formula  symmetry  system  theory  remark  result
NbP(101) on BeO(11-20)  -  -  r2SCAN+rVV10 with HSE06 band edges  this method failed a lab check: a barrier's change between two metals on one substrate  electron barrier 5.04 eV; hole barrier 4.56 eV
Pnma Ba3GeO(010) on Fd-3m Si(100)  -  -  r2SCAN+rVV10 with HSE06 band edges  -  valence offset (film less substrate) 0.480 eV; conduction offset (film less substrate) -0.0554 eV
vanadium selenide V5Se4  I4/m, no. 87  spin-restricted  r²SCAN  -  density 6.20 g/cm³; cohesive energy 4.45 eV/atom; states at Fermi level 0.452 per eV per atom
intermetallic Sr3PtSn3  C2/m, no. 12  -  r²SCAN  -  density 6.37 g/cm³; energy above competing phases 14 meV/atom; cohesive energy 3.82 eV/atom; states at Fermi level 0.33 per eV per atom
Sb2Te3(0001)/HfSe3(001) interface  -  -  r2SCAN+rVV10  -  work of separation 0.301 J/m²; shortest distance across 3.81 Å; interface dipole -0.205 eV
F-43m InSb(110) on Pnma YScO3(001)  -  -  r2SCAN+rVV10 with HSE06 band edges  -  valence offset (film less substrate) 2.88 eV; conduction offset (film less substrate) -3.34 eV
LiCl(100) grown on HfS2(0001)  -  -  r2SCAN+rVV10 with HSE06 band edges  -  valence offset (film less substrate) -1.10 eV; conduction offset (film less substrate) 4.94 eV
Cr(100)/YSe(100) interface  -  -  r2SCAN+rVV10  -  work of separation 1.43 J/m²; shortest distance across 2.95 Å; contact potential 1.18 eV
SnSe2 monolayer/NiTe2 interface  -  -  r2SCAN+rVV10  -  unrelaxed work of separation 0.362 J/m²; spacing 3.01 Å; work function of the contact 4.63 eV; change of vacuum level on adding the sheet 0.556 eV
ZnSe(110) grown on HgCdTe2(100) [zincblende (110)]  -  -  r2SCAN+rVV10 with HSE06 band edges  -  valence offset (film less substrate) -0.779 eV; conduction offset (film less substrate) 1.13 eV
ZnSnF6(01-12) grown on MoSe2(0001)  -  -  r2SCAN+rVV10 with HSE06 band edges  -  valence offset (film less substrate) -6.05 eV; conduction offset (film less substrate) -1.12 eV
Zn8TeSe7  F-43m, no. 216  -  HSE06 with spin-orbit coupling where it matters, over all directions  -  mean electron effective mass 0.14 m_e
Cu(100) on CaSO4(010)  -  -  r2SCAN+rVV10 with HSE06 band edges  this method failed a lab check: a barrier's change between two metals on one substrate  electron barrier 3.62 eV; hole barrier 4.60 eV
Pb2O3(10-1)/LaInO3(100) interface  -  -  r2SCAN+rVV10  -  work of separation 1.86 J/m²; shortest distance across 2.15 Å; interface dipole 0.203 eV
Fm-3m Ag(100) on I4/mmm XeF2(101)  -  -  r2SCAN+rVV10  -  shortest distance across 2.29 Å; interface dipole -1.10 eV
Ni3S2(10-11) on GaO2H(100)  -  -  r2SCAN+rVV10 with HSE06 band edges  this method failed a lab check: a barrier's change between two metals on one substrate  electron barrier 1.16 eV; hole barrier 4.37 eV